Calculated properties

According to DFT (PBE), the (0 1 0) surface plane of Mg4SeTe3 [Cm] (9.0 Å thick film) has an electron affinity of 3.36 eV.
According to r2SCAN+rVV10, a sheet of gray As [R-3m] (1 layer thick) has an electron affinity of 3.74 eV.
At the r2SCAN+D3(BJ) level, a sheet of Bi4Sb2Te9 [C2/m] (1 layer thick) shows an electron affinity of 4.28 eV.
At the DFT (PBEsol) level, the (0 1 0) surface plane of HfZrO4 [P2_1/m] (7.1 Å thick film) shows an electron affinity of 2.36 eV.
According to DFT (PBEsol), the (1 1 0) surface plane of chalcopyrite CuAlS2 (3.7 Å thick film) has an electron affinity of 3.35 eV.
At the hybrid DFT (HSE06) level, the (1 1 0) surface plane of PbCl2-type YbH2 (8.9 Å thick film) (remark: 4f levels left out) shows an electron affinity of 1.52 eV.
At the PBE+D3(BJ) level, a sheet of Sb4SSe2Te3 [Cm] (1 layer thick) (remark: doubtful) shows an electron affinity of 4.22 eV.
According to WC, the (0 1 0) surface plane of InGa3As3Sb [Cm] (10.4 Å thick film) has an electron affinity of 4.22 eV.
At the DFT (PBEsol) level, the (1 1 0) surface plane of B3 BeTe (9.9 Å thick film) shows an electron affinity of 3.85 eV.
According to DFT (PBEsol), the (10-10) surface plane of CdZn2Se3 [P6_3mc] (7.1 Å thick film) has an electron affinity of 4.09 eV.
At the PBE+D3(BJ) level, a sheet of BiSb3Se2Te4 [Pm] (2 layers thick) (remark: doubtful) shows an electron affinity of 4.14 eV.
At the DFT (LDA) level, a sheet of SnSb2Te4 [R-3m] (1 layer thick) shows an electron affinity of 4.44 eV.
According to DFT (r2SCAN), the (10-10) surface plane of In6SbAs2P3 [P31m] (6.5 Å thick film) has an electron affinity of 4.20 eV.
According to HSE06@PBE, the (111) surface of cubic SrF2 [Fm-3m] (6.8 Å film) has an electron affinity of 1.20 eV.
At the DFT (PBE) level, a sheet of MoSeTe [P6_3mc] (3 layers thick) (remark: doubtful) shows an electron affinity of 5.30 eV.
At the DFT (LDA) level, a sheet of CrSBr [Pmmn] (2 layers) shows an electron affinity of 5.80 eV.